With MS-B86bl, we obtain for CsRb$_3$C$_4$O$_4$ (Amm2) a formation energy from the elements of -0.75 eV atom⁻¹.

With HSE06, we obtain for NbMo$_2$ (I4/mmm) (remark: doubtful: it includes the strain energy of another functional's geometry) a formation energy from the elements of -0.13 eV atom⁻¹.

Calculations on Sr$_6$MgAg (I4/mmm) with PBEsol yield a formation energy from the elements of -0.05 eV atom⁻¹.

With r2SCAN, we obtain for Ta$_3$VMn$_4$Co$_8$ (Pm$\bar{3}$m) a formation energy from the elements of -0.28 eV atom⁻¹.

With r2SCAN, we obtain for BeNa$_2$SnSe$_4$ (I$\bar{4}$2m) a formation energy from the elements of -0.86 eV atom⁻¹.

With SevenNet-0 (machine-learned potential), we obtain for Sc$_3$AsTe$_3$ (P2$_1$/m) a formation energy from the elements of -1.28 eV atom⁻¹.

Calculations on CsLi$_2$BiBr$_6$ (R$\bar{3}$) with r2SCAN-L (remark: doubtful: it includes the strain energy of another functional's geometry) yield a formation energy from the elements of -1.51 eV atom⁻¹.

With PBEsol, we obtain for GaAl$_7$Sb$_2$As$_6$ (Pmm2) a formation energy from the elements of -0.30 eV atom⁻¹.